Simulation summary

When the point defect Mn(Ge) in diamond-cubic germanium (at the measured lattice, charge -2, spin 5/2, about Td symmetry, nucleus: Ge with 4 Ge at 2.44 to 2.45 Å, 8.0 Å from the atom with the most spin, mean of 12 alike) is calculated with PBEsol on HSE06 geometries (remark: the isotropic part lacks core polarization), the isotropic ⁷³Ge hyperfine coupling a is -1.15 MHz and the axial ⁷³Ge hyperfine coupling b (A∥ = a + 2b) is -0.05 MHz.